Simulation summary

At the r²SCAN level, an Al-on-C substitution in 4H-SiC (space group P6_3mc) (4H polytype, hexagonal (h) C site, charge +3, 2 unpaired electrons, Al relaxed off the site, like an interstitial beside a vacancy) shows a length of each of the 3 shortest Al–C contacts, counting neighbors of Al and of its unrelaxed position of 2.05 Å, an Al–C stretching force constant for the 3 nearest C atoms among the neighbors of Al and of its initial site of 5.3 eV/Å², a length of each of the 3 shortest Al–Si contacts, counting neighbors of Al and of its unrelaxed position of 2.26 Å, an Al–Si stretching force constant for the 3 nearest Si atoms among the neighbors of Al and of its initial site of 11.5 eV/Å², a 4th shortest Al···Si contact distance among Si atoms adjacent to Al or to its initial position of 3.57 Å and a longitudinal spring constant between aluminum and its 4th nearest silicon atom among the neighbors of its relaxed and initial positions of 0.5 eV/Å².